DFT results

Formula; Method; Remark; Result
gas-phase dissociation GeH2(iBu) → GeH(iBu) + H; PBE0-D3(BJ)//ωB97X-D3(BJ); not checked against measurements; bond dissociation energy at 0 K 2.39 eV
dissociation of adsorbed Mo(NH₂)I₂ into adsorbed Mo(NH₂)I and I on Mo/N-terminated β-Mo₂N(001); harmonic transition-state theory on optB88-vdW//rev-vdW-DF2; "the same calculation in rev-vdW-DF2 missed its lab check on barriers; the program warned about an electronic state"; "log10 of the forward rate constant in s⁻¹ (200 °C) 10.5; log10 of the forward rate constant in s⁻¹ (300 °C) 10.9; log10 of the forward rate constant in s⁻¹ (400 °C) 11.1; log10 of the backward rate constant in s⁻¹ (300 °C, per site at unit coverages) 6.3"